DFT results

Formula & Case & Theory & Remark & Piezoelectric modulus e33 [C/m²] & Piezoelectric modulus e31 [C/m²] & Piezoelectric modulus e15 [C/m²] & e31,f [C/m²] \\
\hline
Hf-doped wurtzite Al0.75Sc0.25N with Hf on 6.25% of cation sites and charge-compensating vacancies on 2.08% of cation sites & film orientation (0001), +1% biaxial strain, single quasi-random Al32Sc12Hf3N48 supercell, mono-domain & DFT-LDA & not checked against measurements & 3.43 & -0.76 & -0.17 & -3.45 \\